Within r²SCAN, the 121Sb Mössbauer spectrum of InPtSb (F$\bar{4}$3m) is found to have a chemical isomer shift of antimony with respect to InSb of -1.04 mm/s and a nuclear quadrupole coupling constant of antimony of 0.00 mm/s.
AlAg$_6$Mg$_2$ (P4$_2$/mnm) was studied in r²SCAN, where its real part of the dielectric constant at a wavelength of 633 nm equals -17 and its imaginary part of the relative permittivity at 633 nm equals 11.
Ag$_2$La$_2$As$_3$ (C2/m) was studied in r²SCAN, where its energy spacing of the two uppermost valence bands equals 0.22 eV.
Rb2TlZnCl5 (I4/mcm) was studied in r2SCAN+SOC, where its valence-band spin-splitting energy equals 0.00 meV, its valence-band linear Rashba/Dresselhaus spin-splitting coefficient equals 0.00 eV Å, its conduction-band spin splitting Δ$_c$ equals 0.00 meV and its spin-splitting strength α in the conduction band equals 0.00 eV Å.